Calculated properties

orthorhombic Ag₂HfSiO₅ (space group P2₁2₁2₁) / DFT-r2SCAN / formation energy: -2.25 eV per atom
orthorhombic Ba₂SrAl₂N₄ (space group Pnma) / DFT-r2SCAN / net magnetic moment: 0.00 μB per atom
tetragonal CdAl₂GeAs₄ (space group I4̄2m) / r2SCAN+rVV10 / bulk modulus: 71 GPa
Cu2As (space group P63/mmc) / r2SCAN+rVV10 / formation energy: 0.00 eV per atom